Simulation summary

[RPBE] Mo replacing W at the (103)[010] STGB in C11b WSi2, one solute per 1.00 nm² of boundary area (remark: not checked against measurements): min E_seg vs. substitutional solute in bulk WSi2 (E_seg < 0: segregation favored) = -0.03 eV